crystal  symmetry  system  theory  remark  result
monoclinic zirconium(IV) oxide  No. 14  Ga–Ge complex (Ga_{Zr}–Ge_{Zr}), charge 0, spin 1/2, about C1 symmetry, nucleus: Zr with 7 O at 2.07 to 2.24 Å, 3.89 Å from the atom with the most spin  PBEsol on HSE06 geometries  a lower, rearranged state exists; the isotropic part is numerically unsure by about 3 MHz; the isotropic part lacks core polarization  isotropic ⁹¹Zr hyperfine coupling a 2.07 MHz
Rh(111) (clean surface)  -  ordered monolayer of the alkyne C8H6 (R-C≡CH → RCC* + ½ H2, R = phenyl)  r2SCAN+rVV10 on rev-vdW-DF2 geometries  not checked against measurements; a small difference, which magnifies errors  reaction energy per added molecule (on going from 3.22 to 4.02 per nm², negative if favourable) -2.8 eV; reaction energy per added molecule (on going from 4.02 to 4.60 per nm², negative if favourable) -1.5 eV
fluorinated (-111) facet of m-HfO2 carrying 18.3 F per square nanometre  -  reaction Hf(CH3COO)2* + 2 F* → Hf vacancy + HfF2(CH3COO)2(g) at a top Hf atom (originally bonded to 6 F; already out on the surface, 6.3 Å from its lattice site), rebuilt surface geometry, in-plane cell area 1.31 nm²  RPBE//r2SCAN+rVV10  not checked against measurements; the surface has many rebuilt forms, and lower ones may exist; the surface is metastable, as it has a lower form  desorption energy of the etch product -0.14 eV
O vacancy near the interface of SiO2 on a Si0.75Ge0.25(001) layer strained to the Si lattice  -  2-coordinated site (all Si) in amorphous SiO2, 0.4 Å away from interface 1  TASK  one site in one model; one charge is only metastable; the same calculation in HSE06 missed its lab check  transition level above valence band of Si0.75Ge0.25 (+2/+1) -0.22 eV; transition level above valence band of Si0.75Ge0.25 (+2/0) -1.77 eV; transition level above valence band of Si0.75Ge0.25 (+1/0) -3.32 eV
θ-Al2O3  C2/m  Mg on Al's site next to interstitial H, charge +1, spin 1/2, on the Al site with 6 O at a mean 1.93 Å, about C1 symmetry, nucleus: O with 3 Al at 1.77 to 1.87 Å, 2.63 Å from the atom with the most spin  hybrid DFT (HSE06)  HSE06, which gave the structure, may spread the hole too far  isotropic ¹⁷O hyperfine coupling a -10.0 MHz; axial ¹⁷O hyperfine coupling b (A∥ = a + 2b) -10.1 MHz; quadrupole coupling eQVzz/h of ¹⁷O 3.81 MHz; field-gradient asymmetry η 0.36; net spin on the atom (in its Voronoi cell) 0.056 electrons; net s spin on the atom (in its PAW sphere) 0.002 electrons
wet-etch step in which HF in water breaks the Si-Ge bond of the SiGe cluster model SiH2(GeH3)-GeH3  -  4 extra explicit H2O, [etchant] = 1 M, associative pathway  r2SCAN-D4/SMD//B3LYP-D4  this method missed its lab check; the change with temperature is unreliable; a structure keeps a stray imaginary mode; ωB97M-V's barriers for Ge and SiGe are far above those from measured etch rates  log10 of the Eyring rate per bond in s⁻¹ (80 °C, 1 mol/L of etchant) -2.5
carborundum  No. 216  under uniaxial compression along [111], all other stress components relaxed  DFT (r2SCAN)  -  transverse strain (perpendicular to the load and to [1-10], at 12% compressive strain) 1.7 %; transverse strain (perpendicular to the load and to [1-10], at 14% compressive strain) 2.1 %; transverse strain (perpendicular to the load and to [1-10], at 16% compressive strain) 2.7 %; transverse strain (perpendicular to the load and to [1-10], at 18% compressive strain) 3.3 %; transverse strain (perpendicular to the load and to [1-10], at 20% compressive strain) 3.9 %; transverse strain (perpendicular to the load and to [1-10], at 22% compressive strain) 4.6 %
GeO2 film on the Ge(001) substrate  -  Ge atom (bonded to 1 F at 1.73 Å, 1 O at 1.74 Å and 2 Ge at 2.43 to 2.47 Å; bonded to the added F; 0.9 Å into the Ge from the interface) at a Ge dangling bond (backed by two Ge and one O) with added F (charge 0; 0.1 Å into the Ge from the interface) in a stack  HSE06 ΔSCF  atoms' shifts narrowly missed their lab check; one small model of the interface  core-level Ge 2p binding-energy shift (relative to the mean line inside the Ge without the defect) 0.95 eV
polar Pca2₁ HfO2 with cation-site fractions of 3.12% Ca and 3.12% W  -  fully relaxed at zero stress, one Hf30CaWO64 special quasirandom structure, uniform switching path that exchanges the polar and spacer layers  DFT (r2SCAN)  not checked against measurements; another path to the same state is lower  switching barrier 47.6 meV per formula unit
4H-SiC (space group P6₃mc) with 1.56% of the C atoms replaced by Ti (7.6×10²⁰ cm⁻³)  -  periodic neutral impurity centers of C1h symmetry, pseudo-cubic site with a first shell of 4 Si, pristine r2SCAN lattice vectors, non-SOC calculation  DFT (r2SCAN)  not checked against measurements  computed mean energy of the second-lowest Ti d level in the gap (above the valence band edge) 1.75 eV; computed bottom of the second-lowest Ti d level in the gap (above the valence band edge) 1.64 eV; computed top of the second-lowest Ti d level in the gap (above the valence band edge) 1.82 eV; filling of the second-lowest Ti d level in the gap 100 %; share on Ti of the second-lowest Ti d level in the gap 48 %
5-atom Ru cluster on the bare m-WO3(001) surface  -  lowest-energy structure found, unreacted with the surface  rev-vdW-DF2  the same calculation in r2SCAN+rVV10 missed its lab check  binding energy per atom against isolated adatoms (positive if bound) 1.41 eV; energy to detach one atom as an isolated adatom 1.90 eV; energy per atom relative to the bulk metal 2.15 eV; binding energy per atom against free atoms (positive if bound) 5.01 eV; energy to split into adsorbed clusters of 3 and 2 atoms 3.28 eV
transition state for aqueous cleavage of the Ta-O bond in the TaO(OH)2-OTaO(OH)2 cluster model of Ta2O5 by OH⁻  -  1 further explicit water, etchant at 1 mol/L, hydrolysis; at this point: Ta-O breaks  B3LYP-D4/C-PCM  -  Ta-O distance (bond to the leaving group) 3.171 Å; magnitude of the imaginary frequency 64 cm-1
the gas-phase ion-pair formation e⁻ + Co(CO)(NO)(CNMe) → Co(CO)(NO)⁺ + CNMe⁻ (as loosely held pieces) + e⁻  -  CNMe: methyl isocyanide  CCSD(T)//ωB97X-D3(BJ)  not checked against measurements; some of this molecule's thresholds have a large triples correction  thermochemical threshold energy at 0 K 9.48 eV
zirconium(IV) silicate  No. 141  Ir replacing Si  r2SCAN with HSE06 band edges  such peaks were too low in GaN  emission peak if radiative (hole capture at charge -1) 3.12 eV
crystalline CdF2  Fm-3m  etch reaction CdF2(s) + 2 HI(g) → CdI2(g) + 2 HF(g)  RPBE//r2SCAN+rVV10  only r2SCAN+rVV10 has a lab check's verdict  overall reaction energy per atom removed -0.82 eV
amorphous In-Ga-Zn-O (In:Ga:Zn = 5:1:6)  -  metal with a share of the trapped electrons at interstitial H (charge -1; with two electrons trapped on metals)  r2SCAN ΔSCF  not checked against measurements; a learned potential made the glass; most sites may ionize in a larger cell; some sites aren't minima in HSE06; most sites include a lasting rearrangement of the glass; most sites are probably less stable than at charge +1  scatter (1σ) of the core-level In 3d binding-energy shift (over 34 sites where that is In) 0.18 eV; scatter (1σ) of the core-level Zn 2p binding-energy shift (over 12 sites where that is Zn) 0.24 eV
Ag(111) (clean surface)  -  ordered monolayer of the alcohol C12H26O (R-OH → RO* + ½ H2, R = dodecyl)  optB88-vdW on rev-vdW-DF2 geometries  this kind of calculation missed its lab check  packing density with the lowest energy per molecule (out of 3.97, 4.63 and 5.56) 4.63 molecules/nm²
near-interface V_In in a pseudomorphic In0.5Ga0.5As/InP(001) heterostructure  -  distance from interface 1 into InP = 6.7 Å, 4 bonds to P  hybrid DFT (HSE06)  one site in one model; the defect moves or rebonds away from this site; this method missed its lab check  isotropic In-115 hyperfine coupling of the atom with the most spin (charge state 0) 2754.9 MHz
α-germanium  -  Al–F complex (Al_{Ge}–F_{i}), energetically preferred configuration in each charge state  DFT (r2SCAN)  -  relaxation volume (charge -2, Fermi level at the valence band top) 10.9 Å³; relaxation volume (charge -2, Fermi level at the conduction band bottom) -4.0 Å³; slope of the formation energy with tensile biaxial strain in the (001) plane (charge -2, Fermi level at the valence band top) -64 meV/%; slope of the formation energy with tensile strain under uniaxial stress along [110] (charge -2, Fermi level at the valence band top, minimum over orientations) -51 meV/%; slope of the formation energy with tensile strain under uniaxial stress along [110] (charge -2, Fermi level at the valence band top, maximum over orientations) -11 meV/%
amorphous oxide of Ga and Zn in the atomic ratio 2:1  -  O atom (bonded to 1 Ga and 2 Zn; 3.33 Å from the defect) at interstitial H (charge -1; as a hydroxyl; nearest metals Ga at 2.4 Å, Zn at 2.5 Å, Ga at 2.7 Å, Zn at 2.8 Å and Ga at 2.9 Å)  LAK on r2SCAN geometries  such values missed their lab check; a learned potential made the glass; metals trap two of the electrons; includes a lasting rearrangement of the glass  quadrupole coupling C_Q of ¹⁷O 4.10 MHz
Ge-doped cubic SrTiO3 (Pm-3m) with 3.7% of the Ti sites substituted (6.2×10²⁰ cm⁻³)  -  without spin-orbit coupling, periodic arrangement of neutral dopant atoms, undoped bulk r2SCAN cell dimensions  DFT (r2SCAN)  the same calculation in HSE06 missed its lab check  computed change in the band gap on doping (between the host-like band edges) 0.015 eV
the reaction IrF6* → IrF5* + F* on Ir(111) precovered with 15.5 Zn per nm²  -  1.03 nm² cell  harmonic transition-state theory on optB88-vdW//rev-vdW-DF2  the same calculation in rev-vdW-DF2 missed its lab check on clean surfaces' barriers; may be too fast, as any rise to the separated fragments isn't counted  log10 of the forward rate constant in s⁻¹ (200 °C) 11.2; log10 of the forward rate constant in s⁻¹ (300 °C) 11.5; log10 of the forward rate constant in s⁻¹ (400 °C) 11.8; log10 of the reaction probability per collision from the gas (300 °C) 0.0
an O vacancy in amorphous In-Al-Zn oxide (In:Al:Zn = 3:1:2)  -  -  HISS  a learned potential made the glass; not checked against measurements  standard deviation over sites of the lowest single-hop barrier (charge +2, the vacancy moves) 0.27 eV
an extra Y atom in amorphous Ta3N5  -  charge +3, mean over cells  r2SCAN+rVV10 on r2SCAN geometries  not checked against measurements; a learned potential made the glass; a lower path may be missing  barrier to migrate 10 Å from its lowest site 4.78 eV
nickel  No. 225  type-B ledge (close-packed, with a triangular microfacet as its riser) on the (111)-oriented surface, vicinal (221), 7.1 Å terraces, step height 1 ML, no reconstruction, Ni site with CN = 7 for r_cut = 2.94 Å  DFT-PBEsol  -  outward displacement from the bulk site (normal to the vicinal surface) -0.12 Å; mean change in its bond lengths from the bulk -1.9 %; centre of its occupied d states (relative to the Fermi level) -1.69 eV; atomic magnetic moment 0.74 μB
atomic H adsorbed on Co/Si-terminated CoSi(100) precovered with 2.6 acac per nm²  -  1.56 nm² cell, acac: acetylacetonate  r2SCAN+rVV10//rev-vdW-DF2  the same calculation in rev-vdW-DF2 missed its lab check on clean surfaces; the slab's lower magnetic state isn't used; the clean surface's cell may differ in width  change in adsorption energy from the clean surface (positive if weaker) 0.00 eV
amorphous oxide of In and Zn in the atomic ratio 1:2  -  O atom (bonded to 2 In and 1 Zn; to 2 In and 2 Zn without the defect; 2.71 Å from the defect) at interstitial H (charge +1; as a hydroxyl; nearest metals Zn at 2.3 Å, In at 2.7 Å, Zn at 2.8 Å, In at 2.9 Å and Zn at 3.0 Å)  HSE06 on r2SCAN geometries  such values missed their lab check; a learned potential made the glass; includes a lasting rearrangement of the glass  quadrupole coupling C_Q of ¹⁷O 5.28 MHz
interstitial H in amorphous In-Hf oxide (In:Hf = 5:1)  -  155-atom sample no. 2, Fermi level at the conduction band minimum, against ½H2  DFT (r2SCAN)  a learned potential made the glass; not checked against measurements; the trap may ionise in a larger cell  formation energy at the most stable site (charge -1, as a hydroxyl beside two trapped electrons) 0.76 eV
reaction Ru(C2H5)Cp(CO)2* + O* → Ru(C2H5)(CO)2* + cyclo[CH(O)CHCHCHCH]* on Ru(10-15) precovered with 5.9 O per nm²  -  cell cross-section 1.69 nm^2  harmonic transition-state theory on r2SCAN+rVV10//rev-vdW-DF2  the same calculation in rev-vdW-DF2 missed its lab check on clean surfaces' barriers; the layer rearranges into a higher form than its reference, and a lower one may exist; the barrier may be far too high, as the path may not begin at the reactant's lowest pose; the search may have missed a lower arrangement of the layer; a lower path, on which other bonds change too, may exist; the barrier may be too low, as DFT didn't follow the whole path; a lower path may have been missed; DFT didn't follow the whole path; may be too fast, as any rise to the separated fragments isn't counted  log10 of the forward rate constant in s⁻¹ (200 °C, per site at unit coverages) -15.3; log10 of the forward rate constant in s⁻¹ (300 °C, per site at unit coverages) -10.3; log10 of the forward rate constant in s⁻¹ (400 °C, per site at unit coverages) -6.8
unpassivated (110) face of rutile-structured TiO2  -  ordered monolayer of the carboxylic acid C11H5F17O2 (R-COOH → RCOO* + H*, R = 1H,1H,2H,2H-perfluorodecyl, H* on a surface anion), 2.61 × 10¹⁴ molecules/cm², 1 per cell  BEEF-vdW on rev-vdW-DF2 geometries  this kind of calculation missed its lab check; sensitive to the slab's thickness; such changes were mostly too negative  change in work function on coating (the step in the vacuum level, with no band bending) -0.12 eV
H-terminated Si(001)-(2×1)  -  neutral Ga atom on Si's site, slab area 2.36 nm² per cell  HSE06-D3(BJ)//r2SCAN+rVV10  its electronic state is in doubt; its k-points omit Γ, so the gap may be too wide  computed gap of the thin slab with its surface states (with Ga in the sixth atomic layer) 0.16 eV; highest occupied level of the slab (with Ga in the sixth atomic layer, relative to vacuum) -5.22 eV; lowest unoccupied level of the slab (with Ga in the sixth atomic layer, relative to vacuum) -5.06 eV
amorphous GeO2  -  one He atom, at one cell's lowest site, centred 3.09 Å from the nearest atom of the undisturbed glass, closest contact He to O 3.08 Å  rev-vdW-DF2 on r2SCAN+rVV10 geometries  not checked against measurements; a learned potential made the glass  solution energy (from the free gas, negative if bound) -0.05 eV